Calculations on the gas-phase reaction WBr5 → WBr4 + Br with r2SCAN-D4//PBE0-D3(BJ) (remark: not checked against measurements; spin-orbit coupling is treated only roughly) yield a ΔH_298K of reaction of 207.2 kJ mol⁻¹.
Calculations on a free-standing (110) film of 8 cation layers cut from monoclinic (P21/c) Hf0.5Zr0.5O2 (Hf and Zr in alternate planes, bare) with r2SCAN+rVV10 (remark: not checked against measurements) yield a surface stress f along the 5.27 Å cell axis (f > 0 for tension) of -2.57 N/m, a transverse surface stress (90° to the 5.27 Å cell axis, tensile > 0) of 1.60 N/m and an unsigned shear surface stress along the cell's 5.27 Å side of 0.22 N/m.
With rev-vdW-DF2 on r2SCAN+rVV10 geometries, we obtain for one Xe atom in organosilica glass (SiCOH) with equimolar CH3 and Si (model composition Si22C22O33H66) (in the limiting constriction of one cell, whose centre lies 1.88 Å from the nearest atom of the undistorted network, shortest contact 2.90 Å for Xe···H) (remark: not checked against measurements; the glass is a bond-switching model; what the saddle joins is unconfirmed; the barrier is only a lower bound for its path; one of the path's saddles is unconfirmed, so the barrier may be too low) an overall permeation barrier along the optimal minimum-energy path (MEP) through the glass, referenced to the isolated gas species of 0.52 eV and a diffusion energy barrier ΔE_diff (top of the easiest pathway through the glass, with the lowest-energy site as zero) of 0.61 eV.
Calculations on the Co⁻ + C2H4 channel in DEA to Co(C2H4) in the gas phase with B2GP-PLYP-D3(BJ)//ωB97X-D3(BJ) (remark: not checked against measurements; a ground state's spin is unsure) yield a reaction threshold energy from thermochemistry at 0 K of -0.75 eV.
With r2SCAN, we obtain for the (120) twin boundary in monoclinic HfO2 (remark: not checked against measurements; a lower structure may exist) a work of separation into two free surfaces of 1.97 J m⁻².
Calculations on AlMe2Cl adsorbed on Si(111), with one Cl on each top Si atom (coverage 0.87 per nm², intact) with rev-vdW-DF2//r2SCAN+rVV10 (remark: not checked against measurements) yield an adsorption energy relative to ½ [AlMe2Cl]2 of 0.29 eV.
With LAK ΔSCF on r2SCAN geometries, we obtain for a Ga atom (with a share of the trapped electrons; neighbours O at 1.82, 1.91 and 2.03 Å; nearest metal Zn at 2.49 Å; 2.35 Å from the defect) at an O vacancy (charge 0; the missing O was bonded to 2 Ga and 1 Zn; nearest metals Ga at 2.1 Å, Ga at 2.4 Å, Zn at 2.6 Å, In at 3.6 Å and In at 3.6 Å) in a-InGaZnO4 (low density, 4.75 g/cc) (remark: not checked against measurements; a learned potential made the glass) a XPS chemical shift ΔEb of the Ga 2p level relative to its mean in the defect-free film of -0.03 eV.
With rev-vdW-DF2, we obtain for the band of the O-H stretch of hydrogen-bonded OH bonded to Si (one mode per cell) at the reacting site after the step O-H* + O-MoCl4* → (O)2MoCl3* + HCl (earlier: MoCl5 binds at O-H and loses Cl as HCl) on amorphous SiO2 with 4.1 OH/nm² (1.5 nm² surface cell) (remark: not checked against measurements; one small patch, and a learned potential made the glass; the product may have lower forms) an infrared band strength per cell for out-of-plane polarisation of 36 km/mol.
Calculations on the decomposition of surface-bound CH3CH(CH3)CH3 to surface-bound CH3C(CH3)CH3 and hydrogen adatom on Ru(10-15) with harmonic transition-state theory on r2SCAN+rVV10//rev-vdW-DF2 (remark: the same calculation in rev-vdW-DF2 missed its lab check on barriers) yield a log10 of the rate constant of the forward reaction in s⁻¹ at 200 °C of 9.3, a log10 of the rate constant of the forward reaction in s⁻¹ at 300 °C of 9.9, a log10 of the rate constant of the forward reaction in s⁻¹ at 400 °C of 10.3, a log₁₀(k_−1/s⁻¹), reverse step, per site with θ = 1 for each reacting adsorbate, T = 300 °C of 6.0 and a log10 of the reactive sticking probability at 300 °C of 0.0.
With rev-vdW-DF2, we obtain for the reaction MoF* + H* → Mo* + HF* on Mo/Si-terminated tetragonal MoSi2(110) (remark: this method missed its lab check; the saddle is only one stage's, and another may be higher; DFT didn't follow the whole path) a ΔE‡ from the separately adsorbed reactants of 1.81 eV.
With PBE0-D3(BJ), we obtain for the gas-phase reaction Ru(EtCp)Me(CO)2 → Ru(EtCp)Me(CO) + CO a Ru-L bond length in the reactant (L = leaving ligand, bound through C) of 1.854 angstrom, a sum of Wiberg-Mayer bond orders to the leaving ligand of 1.08, a reciprocal of the compliance constant of the bond that breaks of 346 N/m, a Q_Bader(L), L = leaving ligand, reactant geometry of -0.18 e and a bond snapping energy (electronic, unrelaxed fragments) of 268 kJ mol⁻¹.
Calculations on an In atom (bonded to 5 O; 2.62 Å from the defect) at interstitial H (charge +1; as a hydroxyl; nearest metals Zn at 2.4 Å, Zn at 2.5 Å, In at 2.6 Å, In at 2.7 Å and In at 2.9 Å) in a-InZnO (In:Zn = 2:1) with r2SCAN (remark: such values missed their lab check, which had only other elements; a learned potential made the glass) yield a ¹¹⁵In quadrupole coupling C_Q (eQV_zz/h) of 193 MHz and an EFG asymmetry parameter η of 0.63.
With B3LYP-D4/C-PCM with no outer waters, we obtain for the [MoO2F4]²⁻ dianion in the aqueous phase (six-coordinate octahedral, total spin 0) a zero-point energy correction of 34.8 kJ mol⁻¹ and a coordination number of molybdenum of 6.
Calculations on 2H-MoS2 (P63/mmc) with As on 6.25% of the S sites (2.3×10²¹ cm⁻³) (bulk layered crystal, periodic array of neutral dopants, at the undoped r2SCAN+rVV10 lattice, no spin-orbit coupling) with r2SCAN on r2SCAN+rVV10 geometries (remark: not checked against measurements) yield a number of delocalised holes introduced per dopant of 1.
Calculations on the P21/c monoclinic phase of ZrO2 with Al dopants at 6.25% of cation sites and charge-neutralizing O vacancies at 1.56% of sites (coherent with the (111) plane of the polar phase at +3% biaxial strain, in its own most stable orientation, one SQS supercell (Zr30Al2O63)) with r2SCAN+rVV10 yield a mean Z* of Al of 3.35 e, a mean Z* of Zr of 5.27 e and a mean Z* of O of -2.61 e.
Calculations on a vacancy of O in rutile GeO2 (space group P42/mnm) (charge +1, spin 1/2, about C2v symmetry, nucleus: Ge with 5 O at 1.82 to 1.90 Å, with the most spin, mean of 2 alike) with PBEsol on HSE06 geometries (remark: this charge is never the stable one; the isotropic part lacks core polarization) yield a ⁷³Ge isotropic HF parameter a of -181 MHz and an anisotropic ⁷³Ge hyperfine coupling constant b (A∥ = a + 2b) of -5.34 MHz.